compound & symmetry & method & total magnetic moment per atom [μB per atom] \\
\hline
cubic NaSrAlF6 & F-43m & DFT (PBE) & 0.00 \\
rhombohedral CrAt3 & R-3 & r2SCAN+rVV10 & 0.75 \\